{"formula": "SiO₂(101) (α-cristobalite, 4.9 single silanols/nm²)", "case": "band of the bend of CH bonded to two C (the 4th highest in wavenumber of 7 such; 2 modes per cell) at the reacting site after the step O-H* + SiPh(OMe)3 → O-SiPh(OMe)2* + MeOH, 1.6 nm² cell", "xc": "PBEsol", "remark": "not checked against measurements; the product may have lower forms", "IR intensity per cell with the field normal to the surface [km/mol]": 0.1}
{"formula": "(001) face of silicon (2×1 structure, rest of the surface covered with H)", "case": "band of the antisymmetric deformation of CH3 bonded to Si (2 modes per cell) at the reacting site after the step SiH3CH3(g) → SiH2CH3* + H* (at the two atoms of one dimer (bare Ge and bare Ge)), 2.4 nm² cell", "xc": "rev-vdW-DF2", "remark": "not checked against measurements; the product may have lower forms", "IR intensity per cell with the field normal to the surface [km/mol]": 6.0}
{"formula": "β-Si₃N₄(0001) (NH₂: 6.0 nm⁻², NH: 6.0 nm⁻²)", "case": "band of the antisymmetric N-H stretch of NH2 bonded to Si (one mode per cell) at the reacting site after the step N-H* + MoF6 → N-MoF5* + HF, 1.5 nm² cell", "xc": "PBEsol", "remark": "not checked against measurements; the product may have lower forms", "IR intensity per cell with the field normal to the surface [km/mol]": 3.4}
{"formula": "amorphous HfO₂ surface carrying 6.7 × 10¹⁴ OH/cm²", "case": "band of the O-H stretch of hydrogen-bonded OH bonded to two Hf (the higher in wavenumber of 2 such; one mode per cell), 1.2 nm² cell", "xc": "PBEsol", "remark": "not checked against measurements; one small patch, and a learned potential made the glass; rough, from few k-points", "in-plane IR intensity per cell (x + y) [km/mol]": 1100}